When the monolayer MoTe₂/Mg(10-10) interface is calculated with r2SCAN+rVV10 with HSE06 band edges (remark: this method failed a lab check: a barrier's change between two contacts, against spectra), the electron injection barrier is 0.412 eV and the hole injection barrier is 0.964 eV.

When amorphous Sr0.6Si0.4O1.4 on 4H-SiC is calculated with dielectric-dependent PBE0 (remark: a learned potential made the glass), the calculated E_g of the dielectric is 6.364 eV.

We ran r2SCAN+rVV10 on P-3m1 SrZn2P2(0001) on I4/mmm Na2HgO2(001) and found that its work of separation (WoS) is 0.62 J m⁻², its shortest film–substrate distance is 2.12 angstrom and its interfacial dipole is 2.33 eV.

When amorphous DyGaO3 on GaN is calculated with r2SCAN meta-GGA (remark: a learned potential made the glass), the density of the dielectric is 6.877 g/cc and the insulator ε_∞ is 3.608.

When I4/mmm In(110) on Imm2 SrSi6N8(100) is calculated with r2SCAN+rVV10 with HSE06 band edges (remark: this method failed a lab check: a barrier's change between two metals on one substrate), the electron injection barrier is 1.56 eV and the hole injection barrier is 2.89 eV.

We ran HSE06 + SOC on the interface of GaAs₀.₈₁₂₅Sb₀.₁₈₇₅ with In₀.₁₂₅Ga₀.₈₇₅As, coherently strained to (001)-oriented GaAs₀.₈₁₂₅Sb₀.₁₈₇₅ and found that its barrier height for electrons going from GaAs₀.₈₁₂₅Sb₀.₁₈₇₅ to In₀.₁₂₅Ga₀.₈₇₅As is -0.130 eV, its barrier height for holes going from GaAs₀.₈₁₂₅Sb₀.₁₈₇₅ to In₀.₁₂₅Ga₀.₈₇₅As is 0.177 eV, its calculated bandgap of GaAs₀.₈₁₂₅Sb₀.₁₈₇₅ is 0.935 eV and its calculated bandgap of In₀.₁₂₅Ga₀.₈₇₅As is 0.982 eV.

When I4/mcm CuAl2(101) on Pnma CuSbS2(001) is calculated with r2SCAN+rVV10 with HSE06 band edges (remark: this method failed a lab check: a barrier's change between two metals on one substrate), the electron injection barrier is 0.39 eV and the hole injection barrier is 1.25 eV.

We ran r2SCAN meta-GGA on amorphous Y0.8Si0.2O1.16N0.29 on 4H-SiC (remark: a learned potential made the glass) and found that its density of the dielectric is 4.626 g/cc and its insulator ε_∞ is 3.955.